First-principles data

DFT (PBEsol) run on Ca2LaPt2PdCd3 in Amm2 finished: D_calc = 8.822 g/cm³, mean distance to the closest neighbouring atom = 2.872 Å, lattice parameter along the a axis = 4.102 Å, b-axis lattice constant = 12.82 Å, lattice parameter c = 7.536 Å
r2SCAN meta-GGA run on Ta2Cr3Cu intermetallic in R-3m finished: D_calc = 11.93 g/cm³, mean distance to the closest neighbouring atom = 2.527 Å, lattice parameter along the a axis = 4.726 Å, lattice parameter c = 12.56 Å, mean Cu-site bond distance (CN = 6) = 2.498 Å
DFT (PBEsol) run on Rh5Ni4 intermetallic in C2/m finished: D_calc = 11.32 g/cm³, mean distance to the closest neighbouring atom = 2.560 Å, lattice parameter along the a axis = 8.182 Å, b-axis lattice constant = 3.627 Å, lattice parameter c = 7.818 Å, cell angle beta (conventional cell) = 108.6 degrees
DFT (PBEsol) run on PtTi intermetallic in P4/mmm finished: D_calc = 13.49 g/cm³, mean distance to the closest neighbouring atom = 2.757 Å, lattice parameter along the a axis = 2.783 Å, lattice parameter c = 3.864 Å, d_min(Pt–any atom) = 2.757 Å
r2SCAN meta-GGA run on calcium rhodium chloride (CaRhCl6) in R-3 finished: D_calc = 3.090 g/cm³, mean distance to the closest neighbouring atom = 2.380 Å, lattice parameter along the a axis = 6.240 Å, lattice parameter c = 17.00 Å, average distance from the Cl site to its first coordination shell = 2.324 Å
r2SCAN meta-GGA run on strontium molybdenum sulfide (Sr3MoS6) in P2_1/c finished: D_calc = 3.640 g/cm³, mean distance to the closest neighbouring atom = 2.562 Å, lattice parameter along the a axis = 6.809 Å, b-axis lattice constant = 7.382 Å, lattice parameter c = 11.89 Å, cell angle beta (conventional cell) = 122.7 degrees
DFT (PBEsol) run on RuFeCo4 in Pmmm finished: D_calc = 9.931 g/cm³, mean distance to the closest neighbouring atom = 2.458 Å, lattice parameter along the a axis = 2.522 Å, b-axis lattice constant = 3.481 Å, lattice parameter c = 7.477 Å, mean Co-site bond distance (CN = 12) = 2.491 Å
HSE06+D3 run on SiSSe in Pm finished: D_calc = 3.238 g/cm³, mean distance to the closest neighbouring atom = 2.193 Å [experimental value: SiSSe (phase not stated): density 2.63 g/cm³ (orthorhombic, shock-synthesised)]
r2SCAN meta-GGA run on V2InN in R3m finished: D_calc = 7.376 g/cm³, mean distance to the closest neighbouring atom = 2.230 Å, lattice parameter along the a axis = 2.977 Å, lattice parameter c = 20.30 Å, mean V-site bond distance (CN = 3) = 2.011 Å
DFT (PBEsol) run on ordered Ba0.5Ca0.5Mn2As2 in Pm (remark: not the ground state) finished: D_calc = 6.163 g/cm³, mean distance to the closest neighbouring atom = 2.536 Å, lattice parameter along the a axis = 6.986 Å, b-axis lattice constant = 3.671 Å, lattice parameter c = 7.358 Å, cell angle beta (conventional cell) = 95.62 degrees
r2SCAN meta-GGA run on Zr5In2Pb intermetallic in I4/mmm finished: D_calc = 8.246 g/cm³, mean distance to the closest neighbouring atom = 3.141 Å, lattice parameter along the a axis = 4.480 Å, lattice parameter c = 17.91 Å, mean Pb-site bond distance (CN = 12) = 3.187 Å
r2SCAN meta-GGA run on vanadium gallium oxide (VGaO3) in R3c finished: D_calc = 5.601 g/cm³, mean distance to the closest neighbouring atom = 1.936 Å, lattice parameter along the a axis = 5.045 Å, lattice parameter c = 13.61 Å, mean V-site bond distance (CN = 6) = 2.023 Å
r2SCAN meta-GGA run on titanium niobium hafnium silicide (Ti2NbHfSi4) in Pmmm finished: D_calc = 6.402 g/cm³, mean distance to the closest neighbouring atom = 2.618 Å, lattice parameter along the a axis = 3.647 Å, b-axis lattice constant = 4.495 Å, lattice parameter c = 7.588 Å, mean Hf-site bond distance (CN = 12) = 2.838 Å
r2SCAN meta-GGA run on LaZn2GeP in Cmcm finished: D_calc = 6.035 g/cm³, mean distance to the closest neighbouring atom = 2.528 Å, lattice parameter along the a axis = 4.117 Å, b-axis lattice constant = 12.80 Å, lattice parameter c = 7.794 Å, mean P-site bond distance (CN = 2) = 2.365 Å
r2SCAN+D3(BJ) run on tungsten niobium sulfide (WNbS4) in P-6m2 finished: D_calc = 6.021 g/cm³, mean distance to the closest neighbouring atom = 2.436 Å, lattice parameter along the a axis = 3.247 Å, lattice parameter c = 12.24 Å, mean Nb-site bond distance (CN = 6) = 2.451 Å
HSE06+D3 run on C2H7ClN4O4Te in P-1 finished: D_calc = 2.346 g/cm³, mean distance to the closest neighbouring atom = 1.209 Å, lattice parameter along the a axis = 5.734 Å, b-axis lattice constant = 8.293 Å, lattice parameter c = 10.05 Å, average distance from the Te site to its first coordination shell = 2.071 Å
DFT (PBEsol) run on Co2Al5 intermetallic in R-3m, spins alternating (11-20) planes finished: D_calc = 4.389 g/cm³, mean distance to the closest neighbouring atom = 2.523 Å [experimental value: Co2Al5 (P63/mmc): density 4.329 g/cm³ (X-ray)]
r2SCAN meta-GGA run on Ti3Cu5Al2 intermetallic in P4/mmm finished: D_calc = 6.263 g/cm³, mean distance to the closest neighbouring atom = 2.591 Å, lattice parameter along the a axis = 2.863 Å, lattice parameter c = 16.66 Å, average distance from the Cu site to its first coordination shell = 2.712 Å
r2SCAN+D3(BJ) run on TaNbReS6 in Cm finished: D_calc = 6.267 g/cm³, mean distance to the closest neighbouring atom = 2.404 Å, lattice parameter along the a axis = 12.38 Å, b-axis lattice constant = 3.326 Å, lattice parameter c = 9.699 Å, cell angle beta (conventional cell) = 120.0 degrees
r2SCAN meta-GGA run on double perovskite Sr2AlTaO6 in Fm-3m, +2% uniaxial strain along [110] finished: D_calc = 6.648 g/cm³, mean distance to the closest neighbouring atom = 2.090 Å, smallest first-neighbour distance of strontium = 2.748 Å, longest Sr bond length in the first coordination shell = 2.811 Å, average strain perpendicular to the loading direction = -0.440 %
r2SCAN+D3(BJ) run on tantalum cadmium iodide (TaCdI4) in C2/m (remark: doubtful: the cells may be in different spin or electronic states, so their differences needn't come from the stated change) finished: D_calc = 6.520 g/cm³, mean distance to the closest neighbouring atom = 2.838 Å, lattice parameter along the a axis = 14.84 Å, b-axis lattice constant = 3.855 Å, lattice parameter c = 7.962 Å, cell angle beta (conventional cell) = 116.4 degrees
HSE06 hybrid DFT run on cesium vanadium chloride (CsVCl6) in F-43m finished: D_calc = 2.317 g/cm³, mean distance to the closest neighbouring atom = 2.432 Å, lattice parameter along the a axis = 10.44 Å, d_min(V–any atom) = 2.249 Å
r2SCAN meta-GGA run on Ba2LiAuIn4 in Amm2 finished: D_calc = 6.659 g/cm³, mean distance to the closest neighbouring atom = 2.971 Å, lattice parameter along the a axis = 8.147 Å, b-axis lattice constant = 4.572 Å, lattice parameter c = 12.56 Å, mean Ba-site bond distance (CN = 13) = 3.765 Å
DFT (PBEsol) run on ordered ZnSe0.75S0.25 in P-43m finished: D_calc = 5.095 g/cm³, mean distance to the closest neighbouring atom = 2.380 Å, lattice parameter along the a axis = 5.571 Å, mean Zn-site bond distance (CN = 4) = 2.413 Å